First-principles data

Within PBE, Mn15Fe8B6 (Fm-3m, No. 225) is found to have a ΔHf of -0.20 eV per atom.

KLaHf2O6 (P4/mmm) was studied in PW91, where its ΔHf equals -3.37 eV per atom.

Within rev-vdW-DF2, Bi2SeTe2 (R3m, No. 160) is found to have a ΔHf of -0.27 eV per atom. Measurements on Bi2SeTe2 (R-3m) find a formation enthalpy of -112 kJ/mol.

Within PBE, In3GaO6 (R3, No. 146) is found to have a ΔHf of -1.59 eV per atom.

In2GaAs2Sb (P3m1, No. 156) was studied in PET-OMAD-S (machine-learned potential), where its ΔHf equals -0.13 eV per atom.

ScInN2 (P3m1, No. 156) was studied in PET-OMat-S+D3(BJ) (machine-learned potential), where its ΔHf equals -0.98 eV per atom.

Within PBEsol, TaPtSi2 (Pmn21) is found to have a ΔHf of -0.46 eV per atom.

Within rev-vdW-DF2, Sc2Ge3Te6 (R3m, No. 160) is found to have a ΔHf of -0.59 eV per atom.

MgZn2O3 (P3m1) was studied in PBE, where its ΔHf equals -1.88 eV per atom.

Within rSCAN, GaAl2N3 (P63mc) (remark: doubtful: it includes the strain energy of another functional's geometry) is found to have a ΔHf of -1.36 eV per atom.

Within rVV10, Fe2CoMn (P4/mmm) (remark: doubtful: it includes the strain energy of another functional's geometry) is found to have a ΔHf of 0.06 eV per atom.

SbGaAl6N8 (Pm, No. 6) was studied in PBE+D3(BJ) (remark: doubtful: it includes the strain energy of another functional's geometry), where its ΔHf equals -0.99 eV per atom.

Within PBE, Ba2TiSnO6 (Pmm2) is found to have a ΔHf of -2.62 eV per atom.

Within PBEsol, AlVO2Se2 (Cmmm, No. 65) is found to have a ΔHf of -1.38 eV per atom.

La2Cu2V3O10 (I4/mmm, No. 139) was studied in PBE+U, where its ΔHf equals -2.49 eV per atom.

Within PBEsol, MgTi11Si8 (P4/m, No. 83) (remark: doubtful: it includes the strain energy of another functional's geometry) is found to have a ΔHf of -0.77 eV per atom.

ZrTiN2 (C2/m) was studied in PBEsol, where its ΔHf equals -1.90 eV per atom.

Within LDA, MoReTe4 (P-6m2, No. 187) (remark: doubtful: it includes the strain energy of another functional's geometry) is found to have a ΔHf of 0.02 eV per atom.

Ga5Al3Se8 (P3m1, No. 156) was studied in PBE+D3(BJ), where its ΔHf equals -0.60 eV per atom.

ScNbSi4 (F222, No. 22) was studied in PBE (remark: doubtful: it includes the strain energy of another functional's geometry), where its ΔHf equals -0.47 eV per atom.

Within PBEsol, ScPb2NbO6 (Pmm2, No. 25) (remark: doubtful: it includes the strain energy of another functional's geometry) is found to have a ΔHf of -2.34 eV per atom.

Within PBE, Ba2SrHf3O9 (P4/mmm, No. 123) is found to have a ΔHf of -3.32 eV per atom.

Within PBE, Mg4Tm2ErNi4 (Immm, No. 71) is found to have a ΔHf of -0.09 eV per atom.

BaSrHf2O6 (I-42m) was studied in PBEsol (remark: doubtful), where its ΔHf equals -3.40 eV per atom.